Computed values

## β-Si3N4(0001) substrate with reactive-site densities of 6.0 NH2/nm² and 6.0 NH/nm², reaction N-H* + SiMe3(NMe2) → N-SiMe2(NMe2)* + CH4 (first ligand exchange), 1.50 nm² cell
r2SCAN+rVV10 results
length of the new Si-N bond in the product: 1.72 Å